DFT results

According to r2SCAN on r2SCAN+rVV10 geometries, a surface Zn atom (bonded to 4 O; 1.2 Å below the adsorbate-free surface's top heavy atom; one of 3 alike) beside the adsorbed product of the step O-H* + GaMe3 → O-GaMe2* + CH4 on hydroxylated wz-ZnO(0001) (5.6 μ-OH nm⁻²) (coverage 0.92 × 10¹⁴ cm⁻²) (remark: the slab has an unscreened polarization field; the product may have lower forms) has a Bader charge of Zn (ground state) of 1.29 e, a Bader charge of Zn (with the core hole, counting its charge) of 1.86 e and a range of the initial-state Zn 2p3/2 shifts over the like atoms (highest less lowest) of 0.34 eV.

According to r²SCAN, a complex of Mg on the Zn site and a Zn-on-Ga antisite defect (Mg_Zn–Zn_Ga) in monoclinic IGZO (P2/m) (Ga and Zn ordered in rows, charge -1, atom: Zn with 5 O at 1.98 to 2.34 Å, part of the defect) has a Bader charge of Zn (ground state) of 1.32 e and a change in the Bader charge of Zn (from the perfect crystal) of -0.01 e.